First-principles data

ZrLa2SrO6 [R-3] / hybrid DFT (HSE06) / calculated lowest direct bandgap 5.780 eV
Mo5Ge3 [I4/mcm], -0.75% axial strain in the [110] direction / DFT (r2SCAN) / DOS near EF (about ±0.4 eV) 0.635 states/eV per atom / strain energy Es 0.848 meV/atom / σ (uniaxial, tension positive) -2.419 GPa
ZnS [P3m1], at 6 GPa / r²SCAN0 / calculated energy band gap 4.65 eV; vs measured: ZnS (zincblende, F-43m) at ambient pressure: band gap 3.68 eV (300 K)
PdCo2Si2 [P3m1] / PET-OMat-S (machine-learned potential) / wavenumber of the lowest-lying optical phonon at the Brillouin zone centre (negative if imaginary) 85.05 cm⁻¹